Calculated properties

PBEsol run on Cu (space group Fm-3m), solute Pb on the (100) surface, unreconstructed, with the step along [011], on the vicinal (9 -1 1) surface with terraces 11.4 Å wide, one Pb per 7.6 Å of step, with Pb in place of a top-layer Cu atom at the step's foot (remark: converged only to about 0.04 eV) finished: WF shift vs. the pristine surface = -0.11 eV
PBEsol run on Ni (space group Fm-3m), solute Au on the (111) surface, unreconstructed, with the B step (close-packed, with a triangular microfacet), on the vicinal (332) surface with terraces 11.3 Å wide, one Au per 7.3 Å of step, with Au in place of a step-edge Ni atom (remark: converged only to about 0.04 eV) finished: WF shift vs. the pristine surface = 0.05 eV